Computed values

(110) BaCd surface [Pm3̄m], 8.8 Å film by r²SCAN => D(E) averaged from about 0.2 eV below to about 0.2 eV above EF 0.950 states/eV per atom
(112̄0) ordered Rb₂Se₀.₅Te₀.₅ surface [R3̄m], 5.8 Å film by N12-SX => ionization potential 3.50 eV
(001) Tl₂HgBr₄ surface [C2/m], 14.8 Å film by BEEF-vdW => ionization potential 6.05 eV
chalcopyrite-type ZnGeP₂, Cu_Zn defect, 1 in 10 by r²SCAN => a 5.435 Å, lattice constant c 10.70 Å, average bond length at the dopant site (4 nearest neighbors) 2.268 Å, relative change in mean atomic volume -0.744 %
K₄BaU₃O₁₂ [Im3̄m], Nb_U defect, 1 in 6 by r²SCAN => net spin magnetic moment per cell 1 Bohr magnetons, largest atomic spin magnetic moment 0.146 Bohr magnetons
MgPt3 [Pm-3m], (311) surface, 10.6 Å film by PET-MAD-S 1.6 (machine-learned potential) => specific surface energy 1.96 J/m^2
(112̄0) Cr₂InCl₆ surface [P3̄1m], 9.3 Å film by DFT-LDA => conduction band minimum below the vacuum level 5.56 eV
In2GaAl5N8 [Cm], neutral N vacancy (site 8 of 8), 32-atom cell, from the pure elements by r2SCAN+rVV10 => formation enthalpy 4.98 eV
wurtzite MgSe, Ag_Mg defect, 1 in 24 by GGA-PBEsol => net spin magnetic moment per cell 1 Bohr magnetons, largest atomic spin magnetic moment 0.237 Bohr magnetons
(110) Ta₂Mo surface [I4/mmm], 11.3 Å film by EAM (force field) => specific surface energy 2.07 J/m^2
CoCuC₈N₁₂ [Cmmm] by r2SCAN+rVV10 (remark: not the ground state) => average bond length from Co to its 4 closest atoms 1.895 Å
PdNi₇Ge₂Si₆ [Pm], V_Ni⁰ defect (next to 4 Ni and 6 Si), 32-atom cell, from the pure elements by r²SCAN => formation enthalpy 2.31 eV